Computed values

Calculations on Pb3Sn2S4Se (R3m) (-1.6% biaxial strain in the (0001) plane) with DFT (r2SCAN) yield a strain energy of 4.178 meV/atom and a ⟨σ∥⟩ (tension positive) of -1.452 GPa.
Calculations on beta-HfMo₂O₈ (+2% biaxial (001) strain at constant perpendicular cell length) with DFT (r2SCAN) yield a strain energy of 8.218 meV/atom and a ⟨σ∥⟩ (tension positive) of 4.858 GPa.
With DFT (PBEsol), we obtain for In3AlAs4 (R3m) (+0.8% uniaxial strain along [11-20]) a strain energy of 0.396 meV/atom and a σ (uniaxial, tension positive) of 0.598 GPa.
Calculations on Ba₂LaNbO₆ (I4/m, No. 87) (under uniaxial strain of -1.6% in the [100] direction) with r²SCAN+rVV10 yield a strain energy of 1.696 meV/atom and a σ (uniaxial, tension positive) of -2.115 GPa.
With SevenNet-l3i5 (machine-learned potential), we obtain for Pb₂Ti₃O₈ (C2/m, No. 12) (+1.5% equibiaxial strain in (010)) a strain energy of 2.360 meV/atom and a ⟨σ∥⟩ (tension positive) of 1.722 GPa.
Calculations on ordered GaSb₀.₇₅P₀.₂₅ (P4̄3m, No. 215) (-4.5% axial strain along [111] at fixed cross-section) with CHGNet 0.3.0 (machine-learned potential) yield a strain energy of 10.97 meV/atom and a σ (uniaxial, tension positive) of -3.016 GPa.
With DFT (r2SCAN), we obtain for Hf2ZrTiO8 (Cmm2) (-2.4% biaxial strain in the (001) plane) a strain energy of 17.04 meV/atom and a ⟨σ∥⟩ (tension positive) of -9.658 GPa.
Calculations on MoPt2Au2 (P-3m1) (+1% uniaxial strain along [1-100]) with EAM (force field) yield a strain energy of 0.457 meV/atom and a σ (uniaxial, tension positive) of 0.946 GPa.